{"compound": "tetragonal RbCuWO4", "space_group": "I-4, #82", "system": "-3% biaxial strain in the (001) plane", "method": "DFT-PBEsol", "elastic strain energy [meV/atom]": 6.724, "average in-plane stress (tensile positive) [GPa]": -1.820}